gas-phase reaction GeF4(NH2Me) → GeF4 + MeNH2
functional: PBE0-D3(BJ)
interatomic distance from germanium to the nitrogen atom of the leaving ligand in the reactant: 2.096 Å
Wiberg-Mayer bond order to the leaving group (total): 0.42
relaxed bond force constant k_relaxed for the bond that dissociates: 102 N/m
net Bader charge on the leaving group in the reactant: 0.19 e
electronic dissociation energy to unrelaxed fragments: 173 kJ/mol

gas-phase reaction GeMe3(NiPr2) → GeMe3 + NiPr2
functional: PBE0-D3(BJ)
interatomic distance from germanium to the nitrogen atom of the leaving ligand in the reactant: 1.847 Å
Wiberg-Mayer bond order to the leaving group (total): 0.86
relaxed bond force constant k_relaxed for the bond that dissociates: 314 N/m
net Bader charge on the leaving group in the reactant: -0.56 e
electronic dissociation energy to unrelaxed fragments: 320 kJ/mol